Calculated properties

ZrTiSi4(010) surface (Pmmn, no. 59), 3.6-Å-thick slab | DFT (LDA) | DOS within ~0.2 eV of EF 0.449 states/eV per atom
Ti3AlN4(11-20) surface (P3m1, no. 156), 4.8-Å-thick slab | DFT-r2SCAN | DOS within ~0.2 eV of EF 0.288 states/eV per atom
CoNi2Si6 (Immm) | AM05 | DOS within ~0.2 eV of EF 0.142 states/eV per atom
alpha-elemental tin | DFT-PBE (remark: doubtful) | DOS within ~0.2 eV of EF 0.046 states/eV per atom
columbium, thin film exposing the (110) face, ca. 12 Å thick, outermost niobium exchanged for manganese | DFT-PBE | DOS within ~0.2 eV of EF 1.226 states/eV per atom | spin polarisation near the Fermi level -20.53 % | maximum local spin moment 3.355 μB
Li2AgP(0001) surface (P6_3/mmc, no. 194), 15.3-Å-thick slab | DFT-PBE | DOS within ~0.2 eV of EF 0.070 states/eV per atom
CaF2-type PtGa2(110) surface, 6.3-Å-thick slab | DFT-PBEsol | DOS within ~0.2 eV of EF 0.637 states/eV per atom
α-dititanium trioxide(0001) surface, 9.3-Å-thick slab | RPBE | DOS within ~0.2 eV of EF 1.087 states/eV per atom
TiIrSi2(010) surface (Pmc2_1, no. 26), 14.0-Å-thick slab | r2SCAN+rVV10 | DOS within ~0.2 eV of EF 0.571 states/eV per atom
CrMoCN(11-20) surface (P3m1, no. 156), 4.2-Å-thick slab | DFT-r2SCAN (remark: doubtful) | DOS within ~0.2 eV of EF 0.594 states/eV per atom
molybdenum mononitride(11-20) surface (P6_3/mmc, no. 194), 5.7-Å-thick slab | DFT-PBE | DOS within ~0.2 eV of EF 0.586 states/eV per atom
WGeSi (Cmcm, no. 63) | WC | DOS within ~0.2 eV of EF 0.181 states/eV per atom